* SiH₂Cl₂ on a clean Ge(111) slab with a (2×2) adatom–rest-atom structure, coverage 0.60 per nm², reacted: split into SiH2Cl (on Ge) and Cl (on Ge), 1 Si-Cl bond opened: rev-vdW-DF2//r²SCAN+rVV10 (remark: the same calculation in r2SCAN+rVV10 missed its lab check; other products may be lower) reactive adsorption energy from the gas (negative if exothermic) -0.97 eV
* WF6 adsorbed on fluorinated wurtzite ZnO(0001), with 5.6 bridging F per nm², coverage 0.92 per nm², reacted: split into WF5 (on O and Zn) and F (on Zn), 1 W-F bond opened: HSE06-D3//r²SCAN+rVV10 (remark: not checked against measurements; the slab has an unscreened polarization field; other products may be lower) reactive adsorption energy from the gas (negative if exothermic) -2.00 eV
* acetic acid adsorbed on bare α-Al2O3(1-102), coverage 0.82 per nm², reacted: split into C2H3O2 (on Al) and H (on O), 1 O-H bond opened: r²SCAN+rVV10 (remark: other products may be lower) reactive adsorption energy from the gas (negative if exothermic) -3.14 eV
* SiHCl₃ adsorption on fluorinated rutile-phase TiO₂(110) (5.2 F_t and 5.2 F_br per nm²), coverage 0.87 per nm², reacted: split into SiCl3 (on O) and H (on O), 1 Si-H bond opened: HSE06-D3//r²SCAN+rVV10 (remark: not checked against measurements; electrons probably enter the slab's conduction band, so it's sensitive to the cell and method; depends on the slab's thickness; the surface is metastable, as it has a lower form; other products may be lower) reactive adsorption energy from the gas (negative if exothermic) -1.56 eV
* MeOH adsorbed on bare tetragonal SrTiO3(001), SrO-ended, coverage 0.83 per nm², reacted: split into CH3O (on Sr) and H (on O), 1 O-H bond opened: rev-vdW-DF2//r²SCAN+rVV10 (remark: not checked against measurements; the real surface's reconstruction is left out) reactive adsorption energy from the gas (negative if exothermic) -1.40 eV
* SiH₂Cl₂/Ru(10-10), clean surface, coverage 1.09 per nm², reacted: split into SiH (on Ru), H (on Ru) and 2 × Cl (on Ru), 1 Si-H and 2 Si-Cl bonds opened: rev-vdW-DF2 (remark: the same calculation in r2SCAN+rVV10 missed its lab check; other products may be lower) reactive adsorption energy from the gas (negative if exothermic) -4.53 eV
* N(SiH3)3/bare AlN(10-10), coverage 1.08 per nm², reacted: split into Si3NH7 (on N) and 2 × H (on Al), 2 Si-H bonds opened: ωB97M-V//r²SCAN+rVV10 (remark: not checked against measurements; other products may be lower) reactive adsorption energy from the gas (negative if exothermic) -5.40 eV
* adsorbed WCl₅ on an isolated S-deficient MoS₂ monolayer, one out of every 16 upper-face S atoms being absent, coverage 0.72 per nm², reacted: split into WCl4 (unbound) and Cl (on Mo), 1 W-Cl bond opened: r²SCAN+rVV10 (remark: not checked against measurements; other products may be lower) reactive adsorption energy from the gas (negative if exothermic) -0.78 eV
* SiH₂Cl₂/Cu(110), clean surface, coverage 0.93 per nm², reacted: split into SiH2Cl (on Cu) and Cl (on Cu), 1 Si-Cl bond opened: r²SCAN+rVV10 (remark: this method missed its lab check; other products may be lower) reactive adsorption energy from the gas (negative if exothermic) -2.12 eV
* SiH2(NHtBu)2 adsorbed on bare Pt(111), coverage 0.60 per nm², reacted: split into SiC8H20N2 (on Pt) and 2 × H (on Pt), 2 Si-H bonds opened: vdW-DF2 (remark: the same calculation in r2SCAN+rVV10 missed its lab check; other products may be lower) reactive adsorption energy from the gas (negative if exothermic) -2.61 eV
* Zr(NMe2)4 adsorbed on GaN(0001), with OH on three in four of the top Ga atoms and H2O on the rest, coverage 0.95 per nm², reacted: ZrC8H26N4 (with H2 from the surface, on O): ωB97M-V//r²SCAN+rVV10 (remark: not checked against measurements; the slab has an unscreened polarization field; the surface is metastable, as it has a lower form; other products may be lower) reactive adsorption energy from the gas (negative if exothermic) -3.58 eV
* AlMe2(OiPr) adsorbed on fluorinated bixbyite In2O3(111), with 3.4 bridging F per nm², coverage 0.56 per nm², reacted: split into AlC4H10O (on F, In and O) and CH3 (on O), 1 Al-C bond opened: RPBE-D3//r²SCAN+rVV10 (remark: not checked against measurements; electrons probably enter the slab's conduction band, so it's sensitive to the cell and method; counts from the monomer, though the vapour can be largely dimers; other products may be lower) reactive adsorption energy from the gas (negative if exothermic) -2.99 eV